First-principles data

[optB88-vdW on rev-vdW-DF2 geometries] clean Rh(111), ordered monolayer of the amine C12H27N (R-NH2 → RNH2*, R = dodecyl), 1-molecule cell, 5.36 molecules/nm² (remark: not checked against measurements): ΔE_rxn per molecule (vs uncoated surface + gas, negative if favourable) = -2.25 eV
[r²SCAN molecular dynamics] InGaZnO4, recoiling O atom, layered, Ga/Zn-ordered structure, axes b < a < c, bonded to 1 Ga and 3 In, 182-atom cell at 0 K, kicked along [1 -0.25 -0.31], 65° from pointing at a bonded neighbour, on a line that passes 0.7 Å from the O atom 4.5 Å ahead, one trajectory after a recoil of 13.1 eV: final PKA displacement = 3.8 Å
[r²SCAN+rVV10] α-cristobalite SiO2(101) with 4.9 single silanols per nm², band of the O-H stretch of weakly hydrogen-bonded OH bonded to Si (one mode per cell) at the reacting site after the step O-SiMe3* + Sn(NMe2)4 → O-Sn(NMe2)3* + SiMe3(NMe2) (earlier: SiMe3(NMe2) binds at O-H and loses NMe2 as HNMe2), 1.6 nm² cell (remark: the product may have lower forms): mean length of the bonds involved in the stretch = 0.968 Å, longitudinal interatomic force constant (Cartesian IFC) of the bond = 47.2 eV/Å², d(H···O) = 2.30 Å
[r2SCAN meta-GGA] amorphous In-Ga-Zn-O (In:Ga:Zn = 5:1:6), O atom (bonded to 2 In and 1 Zn; 3.65 Å from the defect) at an O vacancy holding one H (charge +1; as H on metal; the missing O was bonded to 3 In and 1 Zn; nearest metals Zn at 2.0 Å, In at 2.3 Å, In at 2.4 Å, In at 2.8 Å and In at 2.8 Å) (remark: such values missed their lab check; a learned potential made the glass): C_Q(¹⁷O) = 4.10 MHz, EFG asymmetry parameter η = 0.62
[harmonic transition-state theory on RPBE//rev-vdW-DF2] dissociation of adsorbed BH₃ into adsorbed BH₂ and H on N(CH₃)₂-precovered Mo(110) (2.7 N(CH₃)₂ per nm²), lateral cell area: 1.12 nm²: log10 k_fwd (s⁻¹) at 200 °C = 11.3, log10 k_fwd (s⁻¹) at 300 °C = 11.7, log10 k_fwd (s⁻¹) at 400 °C = 12.0, 300 °C reverse rate constant per site at unit coverages, log10(k/s⁻¹) = 8.2
[r2SCAN meta-GGA] a-GaZnO (Ga:Zn = 2:1), Ga atom (bonded to 5 O; 3.05 Å from the defect) at interstitial H (charge -1; as a hydroxyl; nearest metals Ga at 2.4 Å, Ga at 2.6 Å, Ga at 2.8 Å, Ga at 2.9 Å and Ga at 3.1 Å) (remark: such values missed their lab check; a learned potential made the glass; metals trap two of the electrons): ⁷¹Ga NMR quadrupolar coupling parameter C_Q = 18.3 MHz, EFG asymmetry parameter η = 0.40
[r2SCAN meta-GGA] polar orthorhombic ZrO₂ (space group 29) with cation-site Eu at 6.25% and compensating O vacancies on 1.56% of the O sublattice, stress-free, one SQS (Zr₃₀Eu₂O₆₃), homogeneous switching, polar layers become spacers and spacers become polar (remark: not checked against measurements): energy barrier for polarization reversal = 20.1 meV per formula unit, total energy change on polarization reversal with the dopant configuration frozen = 4.8 meV per formula unit, spontaneous polarisation along c, taken as half the switched charge = 45.5 μC/cm2
[r2SCAN meta-GGA] AlIr in Pm-3m, #221, lanthanum diffusing by the vacancy mechanism, on the Al sublattice, in a pair with one Al vacancy (remark: this method missed its lab check; the ideal crystal is unstable in this method; an upper bound): activation energy of diffusion at a fixed vacancy concentration = 1.93 eV
[optB86b-vdW on r²SCAN geometries] TiSi (titanium monosilicide) in Pnma, #62, interstitial gallium atom (remark: not checked against measurements; it pushes an atom of Si off its site): solution energy of Ga relative to bulk Ga = 4.02 eV
[ωB97M-V/SMD//B3LYP-D4] aqueous oxidation of the Ge-H bond of GeH2(GeH3)-H (a cluster model of germanium) by peracetic acid with HF, 1 mol dm⁻³ preassociated etchant, 3 further water molecules treated explicitly, oxidation in one elementary step (remark: this method missed its lab check): reactant-complex free energy at 25 °C, referenced to the free reactants = 25.0 kJ mol⁻¹, G(product complex) − G(separated reactants) at 25 °C = -360.8 kJ mol⁻¹
[CCSD(T)//ωB97X-D3(BJ)] homogeneous gas reaction RuCl₄ + CH₃ → RuCl₃ + CH₃Cl (abstraction route) (remark: the same calculation in ωB97M-V missed its lab check on transition metals' reaction enthalpies; a ground state's spin is unsure): enthalpy of reaction at 298 K = -118.1 kJ mol⁻¹
[r²SCAN on HSE06 geometries] HfZrO₄ (HZO) in Pc, #7, sulfur replacing oxygen, polar orthorhombic phase, Hf and Zr in alternate (001) planes, charge -1, spin 1/2, on the O site with 1 Hf and 2 Zr at a mean 2.11 Å, about C1 symmetry, nucleus: Zr with 7 O at 2.01 to 2.34 Å, 3.83 Å from the atom with the most spin: spin-up minus spin-down electron count in the atom's Voronoi cell = 0.030 electrons
[DD-PBE0 on HSE06 geometries] wurtzite aluminum nitride in P6₃mc, #186, pair made of yttrium replacing aluminum and a nitrogen-site vacancy, charge -2, spin 1/2, about Cs symmetry, nucleus: N with 4 Al at 1.86 to 1.99 Å, 3.53 Å from the atom with the most spin, mean of 2 alike (remark: the sign means little, as η is near 1): ¹⁴N quadrupole coupling constant e²qQ/h = -0.27 MHz
[r²SCAN+rVV10] free-standing (101) slab of tetragonal (P42/nmc) ZrO₂ with 6 cation layers, hkl for a, b, c = 3.6, 3.6, 5.2 Å, (1×2) lateral supercell, no adsorbates, 1 Si_Zr in each 91 Å² surface cell, dopants mid-film (remark: not checked against measurements): mean doping-induced bond-vector change in cation layer 1 from the surface, averaged over both faces = 0.08 Å, mean doping-induced bond-vector change in cation layer 2 from the surface, averaged over both faces = 0.10 Å, mean doping-induced bond-vector change in cation layer 3 from the surface, averaged over both faces = 0.14 Å
[ωB97M-V/SMD//B3LYP-D4 with no outer waters] aqueous [Ni(C6H18N4)(H2O)2]²⁺, octahedral, triplet, ligand bound by 4 amine N; ligand, in any protonation state: triethylenetetramine: highest occupied MO energy = -9.063 eV, LUMO level (possibly a diffuse orbital) = 0.647 eV, ΔE_solv (continuum model) = -771.9 kJ mol⁻¹, μ (center-of-mass origin) = 4.17 D
[r²SCAN+rVV10] clean (110)-oriented GaAs surface, reaction Si2H6(g) → SiH3* + SiH3* (dissociative adsorption; SiH3 goes to the Ga atom and SiH3 to the As atom) at two bonded surface atoms (bare Ga and bare As), lateral cell area of 1.35 nm²: q_Bader of the reacting As atom at the TS = -0.84 e, q_Bader of the reacting Ga atom at the TS = 0.80 e
[r²SCAN+rVV10] clean Pd(111), reaction WF6 → WF5* + F* (dissociative adsorption), lateral cell area of 1.05 nm² (remark: r2SCAN+rVV10's magnetism here may be an artefact): q_Bader of the reacting W atom at the TS = 2.96 e, q_Bader of the reacting F atom at the TS = -0.66 e
[rev-vdW-DF2] the reaction SiClCH3* → SiCH3* + Cl* on Si/Ti-terminated C54-TiSi2(131) (axes a < b < c) (remark: not checked against measurements): ΔE of reaction with adsorbates at infinite separation = -0.97 eV
[ωB97M-V//ωB97X-D3(BJ)] post-reaction complex for the gas-phase ligand metathesis TiF₄ + Ga(CH₃)₃ → Ti(CH₃)F₃ + Ga(CH₃)₂F, multiplicity = 1 (remark: not checked against measurements): enthalpy change from the free reactants at 298 K = -56.0 kJ mol⁻¹
[PBEsol ΔSCF on r²SCAN+rVV10 geometries] hydroxylated monoclinic ZrO2(-111), with 4.5 bridging OH per nm², C atom (in C4H13N2Si; bonded to 3 H and N; one of 4 alike) of the adsorbed product of the step O-H* + SiH(NMe2)3 → O-SiH(NMe2)2* + HNMe2, coverage 0.75 per nm² (remark: not checked against measurements; the product may have lower forms): chemical shift ΔEb of the C 1s core level relative to C with 3 H and one N as bonded neighbours in an isolated HSi(NMe2)3 molecule = -0.35 eV
[PBE0-D3(BJ)//ωB97X-D3(BJ)] gas-phase dissociative ionization e⁻ + MgCp(SiMe3) → Mg(SiMe3) + Cp⁺ + 2 e⁻ (remark: not checked against measurements): reaction threshold energy from thermochemistry at 0 K = 11.73 eV
[r2SCAN meta-GGA] S at the coincidence interface of Mo(110) with Ta-terminated WC-type TaN(0001), substituting for Mo 0.9 Å from the interface plane, one solute atom per 1.05 nm², matched at 15:14 surface cells, rotated by 0.4°, TaN strained by 1.4% and -0.7% (remark: not checked against measurements; an idealized interface, with no sites tried inside the TaN): segregation energy relative to a substitutional site in bulk Mo (negative = favorable segregation) = -0.79 eV
[r²SCAN+rVV10] non-crystalline Ta₂O₅ with 4.7 surface OH per nm², reaction O-Zr(NMe2)3* + H2O → O-Zr(NMe2)2(OH)* + HNMe2 (co-reactant's ligand exchange; following O-H* + Zr(NMe2)4 → O-Zr(NMe2)3* + HNMe2; the grafted Zr is bonded to two O and one OH of the surface), lateral cell area of 1.27 nm² (remark: one patch of a glass that a learned potential made; the reference surface relaxed to a lower form; the starting fragment isn't quite the equation's): zero-point correction to Ea from the adsorbed state = -0.02 eV, ZPE(TS) − ZPE(separated reactants) = 0.06 eV, zero-point energy correction to the adsorption energy before reaction = 0.09 eV
[HSE06 hybrid DFT] N vacancy near the interface of SiO2 on Si3N4 (model 2), 3-coordinated site (all Si) in amorphous Si₃N₄, 4.9 Å away from interface 2 (remark: one site in one model; a metastable level; not converged with the cell's size; this method missed its lab check): (0/-1) charge transition level above the a-SiO₂ VBM = 4.69 eV, E_CBM(a-SiO₂) − ε(0/-1) = 2.78 eV, (-2/-3) charge transition level above the a-Si₃N₄ VBM = 3.15 eV, E_CBM(a-Si₃N₄) − ε(-2/-3) = 1.30 eV, (-2/-3) charge transition level above the a-SiO₂ VBM = 5.76 eV, E_CBM(a-SiO₂) − ε(-2/-3) = 1.71 eV
[DD-PBE0 on HSE06 geometries] bixbyite In2O3 in Ia-3, Al on In's site next to Al on In's site, charge +1, spin 1/2, on the In site with 6 O at a mean 2.18 Å and the In site with 6 O at a mean 2.19 Å, about C1 symmetry, nucleus: In with 6 O at 2.11 to 2.34 Å, 2.34 Å from the atom with the most spin (remark: the isotropic part lacks core polarization): isotropic hyperfine coupling constant a_iso for ¹¹⁵In = -56.9 MHz, axial hyperfine parameter b for indium-115 (with A∥ = a + 2b) = -0.51 MHz
[vdW-DF2] SiH₂Cl₂ on the W-ended clean WC(0001) slab, coverage 1.14 × 10¹⁴ cm⁻², molecular state (remark: the same calculation in r2SCAN+rVV10 missed its lab check; at best metastable, as a reacted form is lower in r2SCAN+rVV10): E_slab+ads − E_slab − E_ads,free = -1.64 eV
[HSE06 ΔSCF on r²SCAN geometries] amorphous Ga-Zn oxide (Ga:Zn = 1:5), Ga atom (with a share of the trapped electrons; neighbours O at 1.83, 1.94 and 1.94 Å; nearest metal Ga at 2.41 Å; 3.44 Å from the defect) at interstitial H (charge -1; as a hydroxyl; nearest metals Ga at 2.3 Å, Zn at 2.6 Å, Zn at 2.7 Å, Ga at 2.7 Å and Ga at 3.4 Å) (remark: not checked against measurements; a learned potential made the glass; metals trap two of the electrons, and in HSE06 such forms are almost never as stable as charge +1; without the cell's charged background, about 0.2 eV higher per unit of positive charge): EB(Ga 2p) − ⟨EB(Ga 2p, defect-free film)⟩ = -0.52 eV
[r2SCAN meta-GGA] near-interface H_i at the GaN(0001)/pseudomorphic Al₀.₅Ga₀.₅N interface, 2.6 Å into the Al0.5Ga0.5N from interface 2, the N face, (000-1), of GaN against Al0.5Ga0.5N, bonded to 1 Ga + 1 N at charge +1, bonded to 1 Al + 2 Ga at charge -1 (remark: one site in one model; the same calculation in HSE06 missed its lab check): +1/-1 trap level above the GaN valence band edge = 2.08 eV
[HSE06-D3(BJ)//r²SCAN+rVV10] Ge(110), with one H on each top Ge atom, etch step (*Ge)(*GeH)2GeH + Br2(g) → (*Ge)(*GeH)GeHBr + *GeHBr (Br2 breaking the Ge-Ge chain bond), 1.36 nm² cell (remark: its k-points omit Γ, so the gap may be too wide): theoretical energy gap Eg of the thin slab with its surface states prior to the reaction = 2.47 eV, HOMO level of the slab before the etch step (E_vac = 0) = -5.13 eV, vacuum-aligned LUMO level of the starting slab = -2.66 eV, theoretical thin-slab E_gap incl. surface states after reaction and desorption of any volatile product = 2.27 eV, highest occupied energy level of the slab relative to vacuum after the reaction step and removal of any gaseous product = -5.52 eV, E_LUMO − E_vac of the slab (after the step, any gaseous product desorbed) = -3.25 eV
[harmonic transition-state theory on r²SCAN+rVV10//rev-vdW-DF2] SiF₃* → SiF₂* + F* on Si-terminated HfSi(210) (b < c < a) (remark: the same calculation in rev-vdW-DF2 missed its lab check on barriers): log10 k_fwd (s⁻¹) at 200 °C = 9.1, log10 k_fwd (s⁻¹) at 300 °C = 9.8, log10 k_fwd (s⁻¹) at 400 °C = 10.3, 300 °C reverse rate constant per site at unit coverages, log10(k/s⁻¹) = 10.0
[HSE06 hybrid DFT] antiferrodistortive strontium titanate, gold replacing titanium, charge 0, spin 1/2, about C1 symmetry, nucleus: Ti with 6 O at 1.83 to 2.02 Å, 3.95 Å from the atom with the most spin (remark: hardly checked against measurements for such a metal; this charge is never the stable one; some of the distortion may be the host's own): smallest-magnitude principal value of the ⁴⁷Ti hyperfine tensor = -10.2 MHz, ⁴⁷Ti principal hyperfine coupling constant (intermediate in magnitude) = -10.4 MHz, principal value of A(⁴⁷Ti) with the largest magnitude = -17.0 MHz, core-polarization contribution to the ⁴⁷Ti isotropic hyperfine coupling = 1.73 MHz
[RPBE on r²SCAN geometries] Sb at an Ta site in a-Ta₃₉Al₁₄N₄₇, site average (remark: not checked against measurements; a learned potential made the glass; some hops don't start from their lowest state; sites were chosen for an easy hop of the host's atom): vacancy exchange barrier with a neighboring Ta vacancy = 1.03 eV